TeSe₂ (space group C2, No. 5); r²SCAN+rVV10; total magnetic moment per atom: 0.00 μB per atom
MgSr₃GeTe₂ (space group P4/nmm, No. 129); r²SCAN+rVV10; total magnetic moment per atom: 0.00 μB per atom
Al₂Sc₃N₂ (space group I4/mmm, No. 139); r²SCAN (remark: the magnetic order is undecided); total magnetic moment per atom: 0.00 μB per atom
PdNiTi₆ (space group Pm3̄, No. 200); r²SCAN (remark: the magnetic order is undecided); total magnetic moment per atom: 0.00 μB per atom
TiTl₄O₄ (space group C2, No. 5); r²SCAN+rVV10; total magnetic moment per atom: 0.00 μB per atom
Bi₂NiY₂ (space group R3m, No. 160); HSE06+D3; total magnetic moment per atom: 0.00 μB per atom
Al₇CuSc₄ (space group R3̄m, No. 166); r²SCAN (remark: the magnetic order is undecided); total magnetic moment per atom: 0.07 μB per atom
AlGaCuAgS₄ (space group I4̄, No. 82); r²SCAN+rVV10; total magnetic moment per atom: 0.00 μB per atom
Pd₄Rh₃As₁₀P₄ (space group P2₁/c, No. 14); r²SCAN; total magnetic moment per atom: 0.00 μB per atom
NaOH·H2O (space group Pbca); r²SCAN+rVV10; total magnetic moment per atom: 0.00 μB per atom
Zn₃PtMo₆N₂ (space group R32, No. 155); r²SCAN; total magnetic moment per atom: 0.00 μB per atom
Nb₃InO₆ (space group P6̄2m, No. 189); r²SCAN; total magnetic moment per atom: 0.00 μB per atom
Re₃MgLa₂ (space group P6₃/mmc, No. 194); r²SCAN; total magnetic moment per atom: 0.00 μB per atom
Ru₅Si₃ (space group Pbam, No. 55); r²SCAN; total magnetic moment per atom: 0.00 μB per atom
Pd₅Ni₂ (space group I4/mmm, No. 139); r²SCAN; total magnetic moment per atom: 0.46 μB per atom
AlInCu₂Te₄ (space group I4̄, No. 82); r²SCAN+rVV10; total magnetic moment per atom: 0.00 μB per atom
Ba₃Ge₄Se (space group Pnma, No. 62); r²SCAN+rVV10; total magnetic moment per atom: 0.00 μB per atom
Si₁₅C₁₃O₄ (space group I4̄m2, No. 119); r²SCAN+rVV10; total magnetic moment per atom: 0.00 μB per atom
Th₂CuYO₅S (space group P4/nmm, No. 129); r²SCAN; total magnetic moment per atom: 0.00 μB per atom
GaBeCuSrSe₄ (space group P3₁, No. 144); r²SCAN; total magnetic moment per atom: 0.00 μB per atom
InAcO₃ (space group Pnma, No. 62); r²SCAN; total magnetic moment per atom: 0.00 μB per atom
In₂Ba₃O₆ (space group I4/mmm, No. 139); r²SCAN; total magnetic moment per atom: 0.00 μB per atom
BaRa₂K₂O₄ (space group C2/m, No. 12); r²SCAN; total magnetic moment per atom: 0.00 μB per atom
Sm₂Sr₂₉O₃₂ (space group I4/mmm, No. 139); r²SCAN (remark: 4f moments left out); total magnetic moment per atom: 0.00 μB per atom